Calculated properties

formula, space group, system, theory, remark, electron effective mass m* [m_e], measured
HfSiSe₄, I4₁/amd, -, DFT (PBEsol), -, 0.19, -
ordered ZnS₀.₅Te₀.₅, P3m1, at 0.5 GPa, DFT (PBEsol), doubtful: the gap is so narrow that the bands may be inverted, 0.12, -
α-AgGaO2, R-3m, -, DFT (PBEsol), -, 0.33, -
ordered In₀.₅Sc₀.₅N, P3m1, -, DFT (PBE), -, 0.21, -
CdS, Cmc2₁, -, DFT (PBEsol), -, 0.12, "CdS (wurtzite, P63mc): electron mass = 0.21 m_e (300 K)"
CaF2, Fm-3m, "+2% biaxial strain in the (111) plane, other dimensions held", GLLB-SC, -, 0.62, -
zinc-blende BP, F-43m, "-4.5% biaxial strain in the (111) plane, other dimensions held", DFT (PBEsol), -, 0.35, "unstrained BP (zincblende, F-43m): electron mass = 0.67 m_e (300 K)"
hexagonal La₂O₂S, P3̄m1, -, r2SCAN meta-GGA, -, 0.97, -
rock-salt BaTe, -, -, DFT-LDA, -, 0.34, -
Zn3STe2, I-4m2, -, DFT (PBEsol), -, 0.10, -
MgGeN₂, R3̄m, -, PBE+D3(BJ), -, 0.38, -
K₂PdC₂, P3̄m1, "uniaxially strained by +1.5% along [0001], zero transverse strain", DFT (PBE), -, 0.39, -